r2SCAN + Boltzmann transport with a constant mean free path run on Pt2Ga3 intermetallic (#164), relaxed using the r2SCAN functional (remark: not checked against measurements) finished: transverse orbital magnetoresistance Δρ/ρ at Bλ = 100 T nm (averaged over three axes) = 0.93 %, transverse orbital magnetoresistance Δρ/ρ at Bλ = 1000 T nm (averaged over three axes) = 30 %, orbital magnetoresistance with field parallel to current (average of three axes, B times mean free path = 100 T nm) = 0.46 %, orbital magnetoresistance with field parallel to current (average of three axes, B times mean free path = 1000 T nm) = 11 %
rev-vdW-DF2//r2SCAN+rVV10 run on SiH3Me adsorbed on hydroxylated α-Al2O3(0001), with 15.3 bridging OH per nm², coverage 0.73 per nm², intact (remark: not checked against measurements) finished: adsorption energy (negative if bound) = -0.34 eV
HISS + transition-state theory with a kT/h prefactor run on Si3≡Si• dangling bond near the Al2O3/Si(001) interface, 0.9 Å into the Si from interface 1, the upper (001) face of Si against Al2O3, total charge 0, reaction: Si• + H2O → Si-OH + H (remark: one path at one site in one model; the bonds that change differ from those named; the released atom ends up bonded, not free; not checked against measurements) finished: base-10 logarithm of the reverse rate constant (s⁻¹) including zero-point energy at 125 °C = -12.9, base-10 logarithm of the reverse rate constant (s⁻¹) including zero-point energy at 400 °C = -2.1
HSE run on rutile germanium oxide (#136), manganese interstitial (Mn_i), minimum-energy geometry along the jump path (remark: not checked against measurements) finished: relaxation volume in charge state +3 with the Fermi level at the valence band maximum = 20.3 Å^3, relaxation volume for q = +3, E_F at the CBM = 45.6 Å^3
RPBE on rescaled r2SCAN geometries run on copper (#225), Si_Cu + H_i defect complex, separated by 3.16 Å, 3 host atoms adjacent to both, 6 Cu around H, 108-site supercell (remark: not checked against measurements) finished: binding energy E_b (positive values indicate an attractive interaction) = -0.011 eV
B2GP-PLYP-D3(BJ)//ωB97X-D3(BJ) run on electron-impact ion-pair formation from gas-phase BCl3(AsH3) giving BCl2(AsH3)⁺ and Cl⁻ (remark: not checked against measurements) finished: thermochemical onset at 0 K = 6.98 eV
r2SCAN-D4//ωB97X-D3(BJ) run on gas-phase dissociative electron attachment e⁻ + ScHEt2 → ScEt2 + H⁻ (remark: not checked against measurements) finished: thermochemical onset at 0 K = 2.52 eV
HSE06-D3(BJ)//r2SCAN+rVV10 run on non-crystalline SiO2 with 4.1 surface OH groups per square nanometer, reaction Mo(CO)6 → Mo(CO)5* + CO at a full inhibitor layer of benzotriazole (bound by benzotriazole + OH* → C6H4N3* + H2O; 2.1 per nm²), less one molecule per cell,, A = 1.45 nm² per cell (remark: not checked against measurements; one patch of a glass that a learned potential made; the reference layer relaxed to a lower form; the slab has a lower form) finished: saddle-point energy relative to the isolated reactants = 0.70 eV, ΔE‡ (from the adsorbed state) = 1.36 eV, E_TS(inhibited) − E_TS(uninhibited), each at its best site = 0.45 eV, ΔE_rxn (separated reactants → adsorbed products) = 0.08 eV, overall reaction energy, separated reactants to separated products = 0.37 eV